DFT results

| formula | symmetry | functional | onset of the high-absorption region (α ≥ 10/μm) [eV] | R(589 nm) [%] | index of refraction n for 589 nm light | k (589 nm) | index of refraction n for 193 nm light | k (193 nm) |
|---|---|---|---|---|---|---|---|---|
| CdAg$_{2}$SiSe$_{4}$ | Pmn2$_{1}$ | r2SCAN | 2.706 | 23.79 | 2.888 | 0.203 | 2.094 | 1.711 |